Calculated properties

r2SCAN+D3(BJ)-ATM gives hexagonal Hf3Zr7Ga3Sb3 (space group P-62m) an electronic density of states near the Fermi level (within about 0.4 eV) of 0.544 states/eV per atom.
r2SCAN+D3(BJ) predicts that a titanium dopant on a hafnium site (site 1 of 2) in triclinic Hf4TaSe10 (space group P-1) (sublattice concentration 1/8) has an electronic density of states near the Fermi level (within about 0.4 eV) of 0.305 states/eV per atom.
GGA-PBEsol predicts that triclinic Ta2Mo2C3 (space group P-1) has an electronic density of states near the Fermi level (within about 0.4 eV) of 0.401 states/eV per atom.
mBEEF gives tetragonal Y2BiO2 (space group I4/mmm) an electronic density of states near the Fermi level (within about 0.4 eV) of 0.119 states/eV per atom.
LDA gives rhombohedral Zr6AlO (space group R-3) an electronic density of states near the Fermi level (within about 0.4 eV) of 0.942 states/eV per atom.
GGA-PBEsol predicts that a gold dopant on a cobalt site in hexagonal LaCoNi (space group P-6m2) (sublattice concentration 1/8) has an electronic density of states near the Fermi level (within about 0.4 eV) of 1.020 states/eV per atom.
MS2 predicts that an arsenic dopant on a sulfur site in a sheet of TaS2 (dopant: As, 12.5%) (remark: doubtful: the cells may differ in a second way, such as a distortion that only some of them made, so their differences needn't come from the stated change) has an electronic density of states near the Fermi level (within about 0.4 eV) of 0.618 states/eV per atom.
GGA-PBEsol predicts that a gold dopant on a copper site in rhombohedral Y2Rh3Cu (space group R-3m) (dopant: Au, 12.5%) has an electronic density of states near the Fermi level (within about 0.4 eV) of 0.744 states/eV per atom.
HSE gives Ni substituting for Rh in LaRhSb2 (space group C2/m) (1 in 8) an electronic density of states near the Fermi level (within about 0.4 eV) of 0.431 states/eV per atom.
r²SCAN predicts that D019 Co3Pt (space group P63/mmc) has an electronic density of states near the Fermi level (within about 0.4 eV) of 0.643 states/eV per atom, a spin polarisation near the Fermi level of -59.00 % and a highest spin moment of any atom of 1.956 μB.
HSE predicts that a bromine dopant on a boron site in AlB2-type NbB2 (space group P6/mmm) (dopant: Br, 25%) has an electronic density of states near the Fermi level (within about 0.4 eV) of 0.388 states/eV per atom.
SCAN+rVV10 gives monoclinic PtPdNi3 (space group C2/m) an electronic density of states near the Fermi level (within about 0.4 eV) of 0.814 states/eV per atom, a spin polarisation near the Fermi level of -55.48 % and a highest spin moment of any atom of 0.947 μB.
HSE gives Pb substituting for Ge (next to 6 Pd and 3 Sc) in ScPdGe (space group P31m) (1 in 9) an electronic density of states near the Fermi level (within about 0.4 eV) of 0.396 states/eV per atom.
r2SCAN+SOC gives V3Ga2N (space group P4132) an electronic density of states near the Fermi level (within about 0.4 eV) of 0.580 states/eV per atom.
HSE gives a neutral Al-on-Ni antisite in NiAgCu4Al2 (space group R3m) (32-atom cell) an electronic density of states near the Fermi level (within about 0.4 eV) of 0.240 states/eV per atom.
GGA-PBEsol gives a manganese dopant on a germanium site (site 1 of 2) in trigonal Pd2Ge (space group P31m) (sublattice concentration 1/9) an electronic density of states near the Fermi level (within about 0.4 eV) of 0.350 states/eV per atom, a spin polarisation near the Fermi level of 12.95 %, a net spin magnetic moment per cell of 4.61 μB and a highest spin moment of any atom of 3.873 μB.